Simulation summary

formula & symmetry & theory & result \\
\hline
PdRhGeO6 & P42nm & r2SCAN & valence-band hole effective mass within the ab plane 1.9 m₀; hole effective mass along c 2.6 m₀ \\
NaPb2CrCl8 & P2/m & r²SCAN+U+rVV10 & hole effective mass at 12 degrees from the direction perpendicular to the ab plane 0.71 m₀; effective mass of holes at 12° to the a-axis 1.7 m₀; hole effective mass along b 3.6 m₀ \\
Tl2SrPuCl8 (thallium strontium plutonium chloride) & P2/m, monoclinic & r²SCAN+rVV10 & hole effective mass at 3° from the normal to the bc plane 0.66 m₀; m_h* (3° from c) 1.3 m₀; hole effective mass along b 1.7 m₀ \\
Ba10YBi9O30 (barium yttrium bismuth oxide) & P-1, triclinic & r2SCAN & m*_h (14° off [011]) 0.62 m₀; hole effective mass at 12° from the normal to the bc plane 0.65 m₀; m*_h (9° off [01−1]) 2.5 m₀ \\
GdYCr2O8 (gadolinium yttrium chromium oxide) & I-4m2, tetragonal & r²SCAN+U & valence-band hole effective mass within the ab plane 5.8 m₀; hole effective mass along c 3.0 m₀ \\
Nb2FeRuAs2 (niobium iron ruthenium arsenide) & Pm, monoclinic & r2SCAN & hole effective mass at 19° from the normal to the bc plane 0.80 m₀; hole effective mass along b 0.89 m₀; m_h* (19° from c) 1.0 m₀ \\
In3ZrCl7 (indium zirconium chloride) & Cm, monoclinic & r²SCAN+rVV10 & hole effective mass along b 0.34 m₀; m_h* (14° from c) 0.91 m₀; hole effective mass at 14° from the normal to the bc plane 1.7 m₀ \\
C8H12Ag2N4O6S & C2/c, monoclinic & r²SCAN+rVV10 & effective mass of holes at 4° to the a-axis 2.2 m₀; hole effective mass along b 3.2 m₀; hole effective mass at 4 degrees from the direction perpendicular to the ab plane 7.0 m₀ \\